revPBE predicts that TiTa2ZrSi4 (Pmmm, #47) (at 3 GPa) has a D(E) averaged from about 0.2 eV below to about 0.2 eV above EF of 0.473 states/eV per atom.

DFT (PBE) predicts that Ag2TiMoO6 (P4/mmm) has an a-axis lattice constant of 3.900 Å, a unit-cell edge length c of 7.872 Å, a ρ of 6.317 g/cm^3 and an average nearest-neighbor distance ⟨dNN⟩ of 2.061 Å.

DFT (PBEsol) gives NiCoB (Fmmm, #69) ((100) plane strained biaxially by -3.6%, remaining dimensions unchanged) a calculated bandgap energy of 0.00 eV.

DFT (PBEsol) gives Al3PtCoNi (P4mm, #99) a D(E) averaged from about 0.2 eV below to about 0.2 eV above EF of 0.476 states/eV per atom.

DFT (PBE) predicts that Pb2RbPBr2 (P-6m2, #187) ((0001) biaxial strain, ε = -1%) has a V/N of 33.0 Å³ per atom.

r2SCAN meta-GGA predicts that xenotime yttrium phosphate (sheared by +4.5% between the [100] and [001] axes) has a ΔE vs. the undeformed cell of 5.824 meV/atom and a stress in shear of 3.457 GPa.

HSE06@PBE gives Al3AsSb2 (Imm2, #44) a calculated bandgap energy of 1.62 eV.

LDA (VWN) predicts that ordered Ta0.6Nb0.4C (R-3m, #166) (ε_[11-20] = +2%, uniaxial) has a calculated bandgap energy of 0.00 eV.

DFT (PBEsol) gives antifluorite K2ReBr6 (Fm-3m) (-1.2% biaxial strain in the (001) plane) (remark: not the ground state) a magnetization M of 0.33 μB per atom.

r2SCAN+D3(BJ) predicts that α-AuO2F6 has a distance from O to its farthest first-shell neighbor of 1.165 Å.

DFT (PBEsol) predicts that Pb3C2Ge (P3m1, #156) has a calculated bandgap energy of 0.00 eV.

DFT (PBE) gives titanium orthosilicate (C2, #5) (remark: doubtful) a mh* (harmonic average over directions) of 1.722 mₑ.